Calculated properties

Formula  Method  Reaction energy for sulfidation by H2S [eV per H₂S]
magnesia (MgO)  DFT (r2SCAN)  0.38